Computed values

With MACE-MPA-0 (machine-learned potential), we obtain for Te substituting for S in Ni2SeS (P3m1) (1 in 9) a substitution energy E_sub of 0.33 eV.
With PBEsol, we obtain for Cs6TeSF2 (Fm-3m, No. 225) an effective mass of electrons of 0.25 m_0.